First-principles data

| Crystal | Space group | Case | Functional | Remark | Result |
|---|---|---|---|---|---|
| gaseous TeOBr | - | name: bromooxotellurium | PBE0-D3(BJ)//ωB97X-D3(BJ) | not checked against measurements; a ground state's spin is unsure | EA_ad 2.17 eV; E(neutral) − E(anion) at the anion's equilibrium geometry 2.26 eV |
| HfO2 (hafnium oxide) | P2_1/c | baddeleyite form with β = 100° and a < b < c, compressive strain applied along [010], remaining strain components free to relax | r2SCAN meta-GGA | - | minimum phonon frequency over q-points commensurate with a small supercell at a compressive strain of 8% (excluding acoustic modes at Γ, imaginary given as negative) 2.59 THz; minimum phonon frequency over q-points commensurate with a small supercell at a compressive strain of 9% (excluding acoustic modes at Γ, imaginary given as negative) 2.53 THz |